First-principles data

compound & symmetry & case & functional & defect formation energy [eV] \\
\hline
CaLaGaHfO6 & Pc & neutral missing O atom (v_O), at the O-rich extreme & r²SCAN & 6.16 \\
KHf2N3 & I4/mmm & neutral missing N atom (v_N), at the N-rich extreme & GGA-PBEsol & 3.74 \\
ZnPdSe2 & P4_2/mmc & neutral missing Se atom (v_Se), at the Se-rich extreme & r²SCAN & 2.96 \\
β-GaS & - & neutral missing Ga atom (v_Ga), at the Ga-rich extreme & r2SCAN+rVV10 & 3.13 \\
KNa2Cu2AgP2 & P2/c & neutral missing Cu atom (v_Cu), at the Cu-rich extreme & r²SCAN & 1.21 \\
Ca3Mg8RuRh3 & I4/mmm & neutral missing Rh atom (v_Rh), at the Rh-rich extreme & r²SCAN & 0.38 \\
KIn3Cr2V2Cl12 & C2 & neutral missing vanadium atom (Va_V), at the V-rich extreme & r²SCAN & 1.69 \\
Ag3Ga3Te2O12 & Ia-3d & neutral missing Ga atom (v_Ga), at the Ga-rich extreme & r²SCAN & 6.20 \\
NiGa2 & Pmm2 & neutral Ni vacancy, Ni-rich & r²SCAN & 0.59 \\
Co7Ni3 & Amm2 & neutral missing Ni atom (v_Ni), at the Ni-rich extreme & r²SCAN & 1.71 \\
SrLaAlTiO6 & R3 & neutral missing O atom (v_O), at the O-rich extreme & r2SCAN+U & 6.65 \\
CaPb3Ru4O14 & R-3m & neutral O vacancy, O-rich & r²SCAN & -0.02 \\
Sr2Ru2O7 & Fd-3m & neutral O vacancy, O-rich & r²SCAN & 0.26 \\
Cs2Cu4ScReTe4Se4 & C2 & neutral missing Cu atom (v_Cu), at the Cu-rich extreme & r²SCAN & 0.82 \\
TiGe2O6 & Pmn2_1 & neutral missing O atom (v_O), at the O-rich extreme & r²SCAN & 4.82 \\
Hf5Zr15O37S & P1 & neutral Zr vacancy, Zr-rich & r2SCANh & 0.71 \\